First-principles data

| formula | space group | system | functional | remark | result |
|---|---|---|---|---|---|
| hexagonal lanthanum oxide | P-3m1 | O_i-O_i pair, charge -2, on the O site with 6 La at 2.73 Å, atom: O with 1 O at 1.46 Å and 4 La at 2.46 to 3.19 Å, part of the defect | HSE06 ΔSCF on r2SCAN geometries | such values missed their lab check | O 1s core-level shift with respect to the site-averaged pristine bulk value 2.63 eV |
| non-crystalline HfO2 layer over a non-crystalline InGa3Zn2O8 underlayer | - | O atom (bonded to 1 H at 0.98 Å and 2 Hf at 2.22 to 2.40 Å; bonded to the added H; 0.7 Å into the amorphous InGa3Zn2O8 from the interface) at interstitial H (charge +1; 0.9 Å into the amorphous InGa3Zn2O8 from the interface) in a stack | r2SCAN ΔSCF on HSE06 geometries | atoms' shifts narrowly missed their lab check; one small model of the interface | O 1s binding energy shift relative to the average inside the defect-free amorphous InGa3Zn2O8 0.68 eV |
| HfZrO4 | Pc | La on Zr's site next to Ti on Hf's site, polar orthorhombic phase, Hf and Zr in alternate (001) planes, charge -1, atom: O with 2 Hf at 2.10 to 2.23 Å, 1 Zr at 2.17 Å and 1 La at 2.44 Å, 2.4 Å from the defect | PBEsol ΔSCF on r2SCAN geometries | such values missed their lab check | O 1s binding energy shift with respect to the corresponding site in the pristine bulk -0.44 eV; O 1s core-level shift with respect to the site-averaged pristine bulk value -0.22 eV |
| amorphous form of In2O3 | - | O atom (neighbours In at 2.07 Å (which has 5 O), In at 2.15 Å (5 O), In at 2.21 Å (6 O), In at 2.30 Å (6 O)), no defects, quench #5 | r2SCAN ΔSCF | not checked against measurements; a learned potential made the glass | O 1s BE shift vs. mean O BE of the defect-free film 0.24 eV |